crystal	symmetry	theory	result
Ti2N2O	I4/mmm	r2SCAN	static dielectric constant κ 29
Rb3KH4	Pm-3m	HSE06	calculated band-gap energy 3.6 eV
Sc2MgZn	P4/mmm	PBEsol	E_f -0.2 eV/atom
S	P3_221	r2SCAN+D3(BJ)	lowest optical-branch frequency at the BZ center (negative for an imaginary mode) 23.79 1/cm